DFT results

Formula; System; Theory; Remark; ¹⁷O quadrupole coupling C_Q (eQV_zz/h) [MHz]
amorphous mixed oxide of indium, gallium and zinc in the atomic proportions 1:3:2; "O atom (bonded to 1 Ga and 2 Zn; 3.78 Å from the defect) at an O vacancy holding one H (charge +1; as H on metal; the missing O was bonded to 2 Ga and 1 Zn; nearest metals Ga at 2.0 Å, Ga at 2.0 Å, Zn at 2.9 Å, Ga at 3.2 Å and Ga at 3.3 Å)"; LAK on r2SCAN geometries; "such values missed their lab check; a learned potential made the glass"; 4.67